We ran rVV10 on NbSnTe₄ (space group P3m1) (+1.5% biaxial strain parallel to (0001), zero out-of-plane strain) and found that its density of states within about 0.2 eV of the Fermi level is 0.862 states/eV per atom, its energy relative to the unstrained cell is 3.638 meV/atom and its mean in-plane stress, positive in tension is 1.227 GPa.

When W4Mo3 (space group C2/m) is calculated with PBE, the density of states within about 0.2 eV of the Fermi level is 0.533 states/eV per atom.